Task: estimate the LDA result for Mn4Co3IrSi4 (space group Pm).
Answer: net magnetization 0.8 Bohr magnetons per atom

Task: estimate the r²SCAN result for a 2D slab of CrTiS₄ (space group P2/m) (2 layers).
Answer: net magnetization 0.4 Bohr magnetons per atom